Simulation summary

- hexagonal CNbRuV [P-6m2]: PET-OMAD-S (machine-learned potential) elastic constant C44 44.20 GPa, Poisson's ratio (Hill average) 0.350, longitudinal speed of sound in a polycrystal 6.457 km/s, transverse speed of sound in a polycrystal 3.100 km/s, elastic Debye temperature 449.3 K
- tetragonal Al4Ni5Ti [P4/mmm]: MACE-MPA-0 (machine-learned potential) elastic constant C44 101.3 GPa, Poisson's ratio (Hill average) 0.344, longitudinal speed of sound in a polycrystal 6.284 km/s, transverse speed of sound in a polycrystal 3.066 km/s, elastic Debye temperature 443.8 K
- trigonal F6GeKLi [P312]: PET-MAD-S 1.6 (machine-learned potential) elastic constant C44 18.15 GPa, Poisson's ratio (Hill average) 0.280, longitudinal speed of sound in a polycrystal 4.330 km/s, transverse speed of sound in a polycrystal 2.393 km/s, elastic Debye temperature 327.1 K
- Mg2GeSiN4 [I-4]: PET-OMat-S (machine-learned potential) elastic constant C44 143.7 GPa, Poisson's ratio (Hill average) 0.262, longitudinal speed of sound in a polycrystal 8.546 km/s, transverse speed of sound in a polycrystal 4.852 km/s, elastic Debye temperature 713.0 K
- rhombohedral CdS4TeZn4 [R3m]: Stillinger-Weber (force field) elastic constant C44 28.91 GPa, Poisson's ratio (Hill average) 0.328, longitudinal speed of sound in a polycrystal 5.637 km/s, transverse speed of sound in a polycrystal 2.851 km/s, elastic Debye temperature 336.4 K
- CaYZn [I4mm]: SevenNet-l3i5 (machine-learned potential) elastic constant C44 15.70 GPa, Poisson's ratio (Hill average) 0.281, longitudinal speed of sound in a polycrystal 3.664 km/s, transverse speed of sound in a polycrystal 2.022 km/s, elastic Debye temperature 220.0 K
- Ni3GaSi2 [P6/mmm]: MACE-MPA-0 (machine-learned potential) elastic constant C44 72.80 GPa, Poisson's ratio (Hill average) 0.264, longitudinal speed of sound in a polycrystal 6.710 km/s, transverse speed of sound in a polycrystal 3.801 km/s, elastic Debye temperature 530.1 K
- hexagonal Mg4Se3Te [P6_3mc]: PET-OMat-S (machine-learned potential) elastic constant C44 14.03 GPa, highest zone-centre vibration of the computed cell 286.7 cm⁻¹, energy of mixing from MgTe and MgSe in the P63mc structure 9.078 meV/atom, Poisson's ratio (Hill average) 0.341, longitudinal speed of sound in a polycrystal 4.275 km/s, transverse speed of sound in a polycrystal 2.102 km/s
- YIn2S3 [P-3m1]: PET-OMat-S (machine-learned potential) elastic constant C44 13.21 GPa, Poisson's ratio (Hill average) 0.319, longitudinal speed of sound in a polycrystal 3.925 km/s, transverse speed of sound in a polycrystal 2.024 km/s, elastic Debye temperature 230.2 K
- hexagonal CuLuO2 [P6_3/mmc]: PET-OMat-S+D3(BJ) (machine-learned potential) elastic constant C44 33.39 GPa, Poisson's ratio (Hill average) 0.312
- tetragonal Ag6AuLiPt4 [I4/mmm]: r²SCAN elastic constant C44 53.59 GPa, Poisson's ratio (Hill average) 0.365, longitudinal speed of sound in a polycrystal 3.714 km/s, transverse speed of sound in a polycrystal 1.712 km/s, elastic Debye temperature 227.0 K
- tetragonal Cd4SSe2Te [I-42m]: Stillinger-Weber (force field) elastic constant C44 34.06 GPa, Poisson's ratio (Hill average) 0.261, longitudinal speed of sound in a polycrystal 4.046 km/s, transverse speed of sound in a polycrystal 2.300 km/s, elastic Debye temperature 249.5 K